{"compound": "gaseous LuF2", "system": "name: lutetium difluoride", "method": "ωB97X-D3(BJ)", "ZPE correction [eV]": 0.080}
{"compound": "gaseous SiOI⁻", "system": "singlet, anion of: iodooxosilicon", "method": "ωB97X-D3(BJ)", "ZPE correction [eV]": 0.099}
{"compound": "gaseous SnH2F2", "system": "name: difluorodihydridotin", "method": "ωB97X-D3(BJ)", "ZPE correction [eV]": 0.488, "harmonic frequency of the softest vibrational mode [cm-1]": 179, "highest harmonic frequency ω_max [cm-1]": 2058}
{"compound": "gaseous SiF3(OSiH3)⁺", "system": "doublet, cation of: trifluoro(siloxy)silane", "method": "ωB97X-D3(BJ)", "ZPE correction [eV]": 0.970}
{"compound": "gaseous W(PF3)3", "system": "name: tris(trifluorophosphine)tungsten", "method": "ωB97X-D3(BJ)", "ZPE correction [eV]": 0.901}
{"compound": "gaseous TaF2(OH)⁺", "system": "doublet, cation of: difluoro(hydroxo)tantalum", "method": "ωB97X-D3(BJ)", "ZPE correction [eV]": 0.466, "harmonic frequency of the softest vibrational mode [cm-1]": 54, "highest harmonic frequency ω_max [cm-1]": 3844}
{"compound": "gaseous Si(NCO)4⁺", "system": "doublet, cation of: tetrakis(isocyanato)silane", "method": "ωB97X-D3(BJ)", "ZPE correction [eV]": 1.526}
{"compound": "gaseous CF3C≡CH⁻", "system": "doublet, anion of: 3,3,3-trifluoropropyne", "method": "ωB97X-D3(BJ)", "remark": "the ion is at best metastable", "ZPE correction [eV]": 0.829, "harmonic frequency of the softest vibrational mode [cm-1]": 71, "highest harmonic frequency ω_max [cm-1]": 3051}
{"compound": "gaseous TeO2Cl2⁻", "system": "doublet, anion of: dichlorodioxotellurium", "method": "ωB97X-D3(BJ)", "ZPE correction [eV]": 0.178, "harmonic frequency of the softest vibrational mode [cm-1]": 95, "highest harmonic frequency ω_max [cm-1]": 907}
{"compound": "gaseous SeCl(NCO)⁻", "system": "doublet, anion of: chloro(isocyanato)selenium", "method": "ωB97X-D3(BJ)", "ZPE correction [eV]": 0.351, "harmonic frequency of the softest vibrational mode [cm-1]": 39, "highest harmonic frequency ω_max [cm-1]": 2294}
{"compound": "gaseous MoCp2(OMe)⁻", "system": "singlet, anion of: bis(cyclopentadienyl)(methoxo)molybdenum", "method": "ωB97X-D3(BJ)", "ZPE correction [eV]": 5.686}
{"compound": "gaseous LaI3", "system": "name: lanthanum triiodide", "method": "ωB97X-D3(BJ)", "ZPE correction [eV]": 0.042}
{"compound": "gaseous InMe2(dmp)", "system": "name: (3-dimethylaminopropyl)dimethylindium (DADI)", "method": "ωB97X-D3(BJ)", "ZPE correction [eV]": 6.541}
{"compound": "gaseous SiHBr3⁻", "system": "doublet, anion of: tribromosilane", "method": "ωB97X-D3(BJ)", "ZPE correction [eV]": 0.304, "harmonic frequency of the softest vibrational mode [cm-1]": 61, "highest harmonic frequency ω_max [cm-1]": 2197}
{"compound": "gaseous SiH2⁺", "system": "doublet, cation of: silylene", "method": "ωB97X-D3(BJ)", "ZPE correction [eV]": 0.334}
{"compound": "gaseous GeH2FCl⁺", "system": "doublet, cation of: chlorofluorogermane", "method": "ωB97X-D3(BJ)", "ZPE correction [eV]": 0.508, "harmonic frequency of the softest vibrational mode [cm-1]": 152, "highest harmonic frequency ω_max [cm-1]": 2284}